First-principles data

HSEsol gives a sheet of PbO a VBM depth below vacuum of 5.2 eV. r2SCAN+D3(BJ) predicts that Al₂CTe (R3m, No. 160) has a directionally averaged hole effective mass (harmonic mean) of 0.281 m_0. PBEsol predicts that a (10-10)-oriented zirconium mononitride surface (P6₃/mmc, No. 194) (11.0 Å thin film) has a work function of 4.0 eV. When ZrN (Fm-3m) is measured, the work function is 3.9 eV. PBEsol gives the Ga_Ti defect in TiSnO₄ (F-43m, No. 216) (1 in every 4 substituted) a total spin moment per cell of 1 μ_B and a highest spin moment of any atom of 0.158 μ_B. PBE gives luzonite AlGa3As4 (P-43m) an atomic volume of 24 Å3/atom. MACE-MPA-0 (machine-learned potential) gives the (11-20) surface of Ni2Ge (P63/mmc) (7.9 Å film) a surface energy per unit area of 1.3 J/m2. MACE-MPA-0 (machine-learned potential) predicts that the Bi_Mg defect (site 3 of 3) in Mg₃CdZn₂O₆ (P3m1, No. 156) (1 in every 9 substituted) has a substitution energy E_sub of 4.8 eV. SevenNet-l3i5 (machine-learned potential) predicts that the (100) surface of SnSi3 (P2/m) (17.1 Å film, hydrogen-capped) has an E_surf with the bulk solid and H₂ molecules as reference states of 0.194 J/m2. PBE+D3(BJ) gives a nanosheet of CdZnBr₄ (C2/m, No. 12) (layer number N = 1) an E_vac − E_CBM of 3.7 eV. PBEsol predicts that Sn₂Pb₆Se₅Te₂S (Pm, No. 6) has a density of 7.713 g/cm^3, a nearest-neighbor distance averaged over all atoms of 2.953 Å, an a-axis length of 8.707 Å, a unit-cell parameter b of 4.326 Å, a lattice parameter c of 12.36 Å and a cell angle beta (conventional cell) of 90.64 degrees. PET-MAD-S 1.6 (machine-learned potential) predicts that a (010)-oriented HfMoO₅ surface (Cm, No. 8) (5.7 Å thin film) has a surface energy per unit area of 0.4 J/m2. r2SCAN+D3(BJ)-ATM gives a (11-20)-oriented KSrCO₃F surface (P-6m2, No. 187) (5.2 Å thin film) an E_vac − E_CBM of 1.3 eV. PBEsol gives a (11-20)-oriented NiAl₆ surface (R-3m, No. 166) (7.0 Å thin film) a DOS within ~0.2 eV of E_F of 0.448 states/eV per atom. PBE gives InGa₃Sb₂As₂ (Amm2, No. 38) (remark: doubtful) a θ_D^el of 247.2 K. LDA gives a (11-20)-oriented ScBC surface (P6₃/mmc, No. 194) (8.7 Å thin film) a work function of 3.7 eV. LAK gives Al₆As₄BiSb (C222, No. 21) a conduction-band effective mass of 0.34 m_0. r²SCAN gives TaVO₅ (P2/m, No. 10) a formation energy from the elements of -2.7 eV atom⁻¹. PBE+D3(BJ) predicts that SnZnSe₂ (R3m, No. 160) has an atomic volume of 27 Å3/atom. PBE+D2 predicts that a (110)-oriented lithium nitride hydride surface (I4₁/a, No. 88) (3.4 Å thin film) has a VBM depth below vacuum of 2.7 eV. PBE gives a (11-20)-oriented CoFe surface (P-6m2, No. 187) (7.5 Å thin film) a nearest-neighbor distance averaged over all atoms of 2.412 Å, a separation of the film's two opposite outermost atomic planes of 6.472 Å and a minimum distance between any two atoms of 2.375 Å. PBE gives TiNb₂Mo₅ (Cm, No. 8) (at a (001) biaxial strain of -2.4%, indices referred to the ordered structure's axes) a DOS within ~0.4 eV of E_F of 0.699 states/eV per atom. TPSS predicts that the P_O defect (3-fold site) in magnesium metatitanate (C2/m, No. 12) (1 in every 18 substituted) has a total spin moment per cell of 1 μ_B and a highest spin moment of any atom of 0.379 μ_B. PBEsol gives Al3GaN4 (P-43m) an energy of mixing ΔE_mix (reference states: GaN and AlN, both in space group F-43m) of 0.522 meV/atom. HSE06 predicts that a sheet of BiSbSeTe2 (C2/m) (2 layers) has a VBM depth below vacuum of 5.1 eV.